Computed values

| Compound | Space group | System | Method | Remark | Result |
|---|---|---|---|---|---|
| titanium mononitride | Fm-3m | (001)[100] shear loading, all other σ_ij = 0 | r²SCAN | - | ε_⊥ (normal to the slip plane) at shear strain γ = 1.4% 0.0 %; ε_⊥ (normal to the slip plane) at shear strain γ = 3.5% 0.0 %; ε_⊥ (normal to the slip plane) at shear strain γ = 7% 0.1 %; ε_⊥ (normal to the slip plane) at shear strain γ = 10.5% 0.3 %; ε_⊥ (normal to the slip plane) at shear strain γ = 14% 0.7 %; ε_⊥ (normal to the slip plane) at shear strain γ = 17.5% 1.3 % |
| electron-induced loss of a singly charged bromine cation from gas-phase IrBr(CO) leaving neutral Ir(CO) and 2 free electrons | - | - | PBE0-D3(BJ)//ωB97X-D3(BJ) | not checked against measurements | thermochemical threshold at 0 K 14.73 eV |
| the gas-phase dissociative electron attachment e⁻ + ZrS2 → ZrS + S⁻ | - | - | B2GP-PLYP-D3(BJ)//ωB97X-D3(BJ) | not checked against measurements; a ground state's spin is unsure | thermochemical threshold at 0 K 3.18 eV |
| polar orthorhombic (Pca21) HfO2 with Ce on 6.25% of the cation sites | - | stress-free, one quasi-random Hf30Ce2O64 cell, lowest unconstrained path found for polarization reversal in 32 formula units | r²SCAN+rVV10 | not checked against measurements | ferroelectric switching energy barrier 56.9 meV per formula unit |
| gas-phase dissociative electron attachment e⁻ + CuCl(py) → Cu(py)⁻ (as loosely held pieces) + Cl | - | py: pyridine | B2GP-PLYP-D3(BJ)//ωB97X-D3(BJ) | not checked against measurements | thermochemical threshold at 0 K 4.27 eV |
| MoO₂I₂* + Al* → MoO₂I* + AlI* step on the (110) surface of Mo | - | - | optB88-vdW//rev-vdW-DF2 | the same calculation in rev-vdW-DF2 missed its lab check | ΔE‡ from the separately adsorbed reactants 0.71 eV |
| oxygen-deficient ferroelectric o-phase Hf₀.₂₅Zr₀.₇₅O₂ (Pca2_1), uncompensated, O-site vacancy fraction 6.25% | - | cell and ions relaxed to zero stress, single Zr₂₄Hf₈O₆₀ SQS cell | HSE | not checked against measurements | mean static relative permittivity at constant strain 24.0; mean optical dielectric constant 5.49; κ along the long axis a (static, fixed strain) 20.6; clamped static relative permittivity along b 25.5; static dielectric constant along the polar c axis at fixed strain 26.0 |
| gas-phase reaction Ir(MeCp)(cod) → Ir(cod) + MeCp | - | cod: 1,5-cyclooctadiene | a collision-limit estimate on ωB97M-V//PBE0-D3(BJ) with Lindemann falloff | not checked against measurements | lg(k_upper / s⁻¹) at 300 °C, 100 Pa of N₂ -22.3 |
| dissociation of adsorbed CH₃CH₂CH₂ into adsorbed CH₃CHCH₂ and an adsorbed H atom on Si-terminated MnP-type RhSi(011) (axes b < a < c) | - | - | optB88-vdW//rev-vdW-DF2 | the same calculation in rev-vdW-DF2 missed its lab check | reaction barrier measured from the adsorbed reactant 1.27 eV |
| a-GaZnO (Ga:Zn = 2:1) | - | Zn atom (bonded to 4 O; to 5 O without the defect; 3.20 Å from the defect) at interstitial H (charge -1; as H on metal; nearest metals Ga at 1.6 Å, Ga at 1.9 Å, Ga at 2.6 Å, Zn at 2.7 Å and Zn at 3.2 Å) | r²SCAN | such values missed their lab check; a learned potential made the glass; usually not the lowest form at this charge | electric quadrupole interaction constant C_Q(⁶⁷Zn) -20.2 MHz; electric field gradient asymmetry parameter 0.36 |
| manganese impurity at the (10-12)[1-210] symmetric tilt boundary in hexagonal close-packed ruthenium | - | A = 0.69 nm² per solute | r²SCAN | not checked against measurements | E(solute at its most stable site on either fracture surface) − E(solute on a substitutional site in bulk Ru) -1.00 eV |
| Si dangling bond with two C back-bonds and one N back-bond near the nitridated SiO₂/4H-SiC(11-20) interface | - | 0.6 Å into the 4H-SiC from interface 2, total charge 0, reaction: Si• + HF → Si-F + H | r²SCAN | one path at one site in one model; only H's modes are counted; not checked against measurements | forward-barrier shift from zero-point motion with hydrogen -0.142 eV; ZPE correction to the forward barrier (D) -0.101 eV; zero-point shift of the backward barrier, protium 0.061 eV; zero-point energy correction to the reverse barrier for deuterium 0.043 eV; zero-point energy contribution to ΔE of reaction, with hydrogen -0.204 eV; ZPE(final state) − ZPE(initial state), D isotope -0.144 eV |
| zinc-blende SiC (3C, F-43m) containing 4.5×10²⁰ Bi atoms/cm³ in place of 0.926% of the C atoms | - | non-SOC calculation, ordered array of neutral impurities, host at its undoped r2SCAN lattice constants | r²SCAN | not checked against measurements; the Fermi level is uncertain | E_F − E_C 0.232 eV |
| Pca2_1 HfO₂:Si with 6.25% Si on the cation sublattice and 1.56% uncompensated O vacancies on the O sublattice | - | cell and ions relaxed to zero stress, single Hf₃₀Si₂O₆₃ SQS cell | r²SCAN+rVV10 | not checked against measurements | a-axis length 5.250 Å; b lattice parameter 4.984 Å; cell length c 5.000 Å |
| SiH₄* + I* → SiH₃* + HI* on Si-terminated TaSi₂(10-12) | - | - | RPBE//rev-vdW-DF2 | the surface itself rearranges; the barrier may be far too high, as the path may not begin at the reactant's lowest pose | ΔE‡ from the separately adsorbed reactants 1.40 eV |
| the gas-phase dissociative electron attachment e⁻ + SnMe2(OH)2 → SnMe(OH)2 + CH3⁻ | - | - | B2GP-PLYP-D3(BJ)//ωB97X-D3(BJ) | not checked against measurements | thermochemical threshold at 0 K 2.88 eV |